Calculated properties

[GGA-PBEsol] orthorhombic Ti5Ir6Zn(001) slab (Immm), thickness t = 12.3 Å: density of states within about 0.2 eV of the Fermi level = 0.825 states/eV per atom
[r²SCAN] rhombohedral Ti4V3C3N4 (R3m) (remark: doubtful: the cells may be in different spin or electronic states, so their differences needn't come from the stated change): density of states within about 0.4 eV of the Fermi level = 0.486 states/eV per atom
[HSE] tetragonal FeGaAl(100) slab (I4mm), thickness t = 12.1 Å: largest spin moment on one atom = 3.134 μB
[GGA-PBEsol] monoclinic Hf4Co2Ni2Si5Ge3 (Cm): energy of formation = -0.61 eV/atom
[PET-OMAD-S (machine-learned potential)] MoRh5Ga4 (P4/mmm), (101) surface, 11.3 Å film: surface energy = 2.14 J/m2
[r²SCAN] rhombohedral GeBi2S4 (R-3m), 2D form, 2-layer slab (remark: doubtful): hole mass (harmonic mean over directions) = 0.969 m_e
[SCAN+rVV10] silicon-III, substitutional tungsten impurity, on 1 of 64 sublattice sites: net spin moment of the cell = 1.953 μB, largest spin moment on one atom = 1.156 μB
[r2SCAN+rVV10] monoclinic Co2PdNi6 (C2/m), neutral palladium antisite on the nickel site (next to 3 Co and 9 Ni), 36-atom supercell, referenced to the pure elements (remark: doubtful: it includes the strain energy of another functional's geometry): defect formation energy = 0.16 eV
[GGA-PBEsol] rhombohedral Sc4IrCu2Zn (R-3m), neutral missing scandium atom (14-fold site), 32-atom host supercell: density of states within about 0.4 eV of the Fermi level = 0.686 states/eV per atom
[HSE] Mn2HfWO8 (Cmmm), S substituting for O (next to 2 Mn and 1 W), 1 in 16 (remark: not the ground state; doubtful: it includes the strain energy of another functional's geometry): substitution energy = 3.56 eV
[r²SCAN] orthorhombic CrMoAs2(010) slab (Pmc21), thickness t = 12.5 Å: density of states within about 0.2 eV of the Fermi level = 0.742 states/eV per atom
[r²SCAN] tetragonal Ca2MgGa3Al4 (P-4m2), neutral interstitial boron atom, 30-atom host supercell: largest shift of a host atom = 0.760 Å
[r²SCAN] cubic VRuCoGa (F-43m): volume = 12.7 Å³/atom
[HSE] orthorhombic CsRb3Br4F4 (Amm2): density = 3.774 g/cm³, mean distance to the nearest neighbour = 2.559 Å, lattice constant a = 5.886 Å, lattice constant b = 5.885 Å, lattice constant c = 19.94 Å, mean distance from Rb to its 5 nearest neighbours = 2.912 Å
[MACE-MPA-0 (machine-learned potential)] orthorhombic CrCo5 (Amm2): bulk modulus = 209 GPa
[GGA-PBEsol] monoclinic Sc3Te2S2(110) slab (C2/m), thickness t = 10.7 Å: surface energy = 0.69 J/m2